We ran r2SCAN+rVV10 on a rearranged form of fluorinated rutile TiO2(110), with terminal F and bridging F, after replacing 5.2 O per nm² by 2 F each (surface unit cell of 1.15 nm²) (remark: a rebuilt layer, which a real surface needn't reach; from a provisional projection; sensitive to the slab's thickness) and found that its pre-modification mean ICOHP of intact back-bonds to F and O at surface Ti sites that receive 1 added F is -4.01 eV and its average ICOHP per intact back bond to F or O on the modified surface, for surface Ti coordinated by 1 added F is -4.35 eV.